V$_{4}$SnC$_{2}$Se (11$\bar{2}$0) surface (space group P$\bar{6}$m2, hexagonal), t$_{film}$ = 7.7 Å
functional: HISS
electron work function: 4.36 eV

SrLa$_{4}$Pt$_{4}$, (100) slab, ~10 Å thick, indexed on the ordered crystal's axes
functional: r2SCAN
electron work function: 2.95 eV

CaLaPdAu (1 1 0) surface (space group F$\bar{4}$3m, cubic), t$_{film}$ = 7.6 Å
functional: HSE06
electron work function: 2.84 eV

SrLa$_{4}$Te$_{5}$ (1 0 0) surface (space group I4/mmm, tetragonal), t$_{film}$ = 4.5 Å
functional: HSEsol
electron work function: 2.67 eV

Ti3TaRu4 (space group P4/mmm), (110) surface, 8.7 Å film
functional: r2SCAN
electron work function: 4.61 eV

Y$_{5}$Sc$_{4}$In$_{4}$ (1 0 1) surface (space group I4/m, tetragonal), t$_{film}$ = 13.2 Å
functional: vdW-DF3-opt1
electron work function: 3.32 eV

TiCo$_{2}$NiSi$_{2}$ (1 0 0) surface (space group Pmn2$_{1}$, orthorhombic), t$_{film}$ = 7.2 Å
functional: r2SCAN
electron work function: 4.66 eV

CdI$_{2}$, substitutional Ag impurity at the Cd site in a sheet, substituted fraction x = 1/16
functional: r2SCAN
electron work function: 6.25 eV